DFT results

* F-for-O substitution in amorphous In-Zn oxide with 1 In to every 2 Zn, at an O site originally bonded to Zn at 1.93 Å, Zn at 2.07 Å, Zn at 2.07 Å, Zn at 2.15 Å, Zn at 2.16 Å: r2SCAN meta-GGA (remark: a learned potential made the glass; not checked against measurements; one site in one model) reaction energy of filling the O vacancy (negative if favourable) (from ½F2, charge 0 when empty and +1 when filled, Fermi level at the conduction band minimum) -4.80 eV, reaction energy of filling the O vacancy (negative if favourable) (from ½F2, charge +2 when empty and +1 when filled, Fermi level at the conduction band minimum) -3.15 eV
* Nb(N(CH3)2)5 on Si-terminated NbSi2(10-12): rev-vdW-DF2 zero-point energy change on adsorption 0.02 eV, net Bader charge on the adsorbate 0.05 e, work function change on adsorption (one adsorbate per 2.05 nm²) -0.67 eV, highest harmonic wavenumber of the adsorbate 3060 cm-1